First-principles data

When polar orthorhombic (Pca21) HfO2 with Nd on 6.25% of the cation sites and compensating vacancies on 1.56% of the O sites ((001) film at -2% biaxial strain, one quasi-random Hf30Nd2O63 cell, uniform polarization reversal with the polar and spacer layers swapping roles) is calculated with HSE06 on r2SCAN+rVV10 geometries (remark: 4f levels left out), the calculated E_g (at the transition state) is 5.25 eV.
We ran DFT (PBEsol) on P21/c Hf₀.₅Zr₀.₅O₂ with 6.25% of the cations replaced by Al and 3.12% by W (stress-free, one quasi-random Zr15Hf14Al2WO64 cell) (remark: not checked against measurements) and found that its calculated E_g (counting any defect levels) is 2.47 eV.
When AbA BcB-stacked Janus bilayer MoSSe (S-Mo-Se/Se-Mo-S) (under a vertical pressure of 4 GPa, sites lettered from the bottom, anions in capitals) is calculated with HSE06 on r2SCAN+rVV10 geometries (remark: not checked against measurements), the calculated E_g is 1.59 eV.
When antipolar orthorhombic (Pbca) HfO2 with Ba on 6.25% of the cation sites and W on 6.25% of the cation sites (stress-free, one quasi-random Hf28Ba2W2O64 cell) is calculated with HSE06 on r2SCAN+rVV10 geometries (remark: not checked against measurements), the calculated E_g (counting any defect levels) is 3.35 eV.
When polar orthorhombic (Pca21) ZrO2 with Ca on 6.25% of the cation sites and Mo on 6.25% of the cation sites (stress-free, one quasi-random Zr28Ca2Mo2O64 cell) is calculated with HSE06 on r2SCAN+rVV10 geometries (remark: not checked against measurements), the calculated E_g (counting any defect levels) is 3.25 eV.
We ran HSE06 on r2SCAN+rVV10 geometries on wurtzite Al₀.₆₇Sc₀.₃₃N with substitutional Hf (4.17% of cations) and substitutional C (4.17% of anions) (stress-free, one quasi-random Al30Sc16Hf2C2N46 cell, uniform polarization reversal through the layered hexagonal structure) and found that its calculated E_g (at the transition state) is 1.99 eV.
We ran HSE06 on r2SCAN+rVV10 geometries on Ge-doped layered hexagonal Zn₀.₆₇Mg₀.₃₃O with charge-compensating cation vacancies (Ge on 4.17%, vacancies on 4.17% of cation sites), layers held flat (stress-free, one quasi-random Zn28Mg16Ge2O48 cell) (remark: this method missed its lab check) and found that its calculated E_g (counting any defect levels) is 2.91 eV.
We ran DFT (PBEsol) on an α-In₂Se₃-type Al₂Se₂Te monolayer ordered Se-Al-Te-Al-Se upward (relaxed from a polar start, fourfold metal below and sixfold above) (remark: not checked against measurements; another form is lower than the polar one) and found that its calculated E_g is 0.47 eV.
We ran HSE06 on r2SCAN+rVV10 geometries on a perovskite superlattice with BaTiO₃ and BaZrO₃ layered parallel to the (110) plane (2 and 2 cation planes in turn, stress-free, space group Pma2) (remark: not checked against measurements) and found that its calculated E_g is 3.87 eV.
When C-alloyed anatase TiO₂ with 1 C on the Ti sublattice per 16 formula units (stress-free, space group P1) is calculated with DFT (PBEsol) (remark: not checked against measurements), the calculated E_g is 2.16 eV.
We ran HSE06 on r2SCAN+rVV10 geometries on wurtzite AlN with Mg on 8.33% of the cation sites and Ti on 8.33% of the cation sites ((0001) film at +2% biaxial strain, one quasi-random Al40Mg4Ti4N48 cell, uniform polarization reversal through the layered hexagonal structure) and found that its calculated E_g (at the transition state) is 2.25 eV.
When a bilayer of GaSe-type Ga2SSe (Se-Ga-Ga-S from the bottom) on GaS in AbbA BaaB stacking (sites lettered from the bottom, anions in capitals, strained to a common lattice) is calculated with rev-vdW-DF2 with spin-orbit coupling (remark: not checked against measurements), the calculated E_g is 1.71 eV.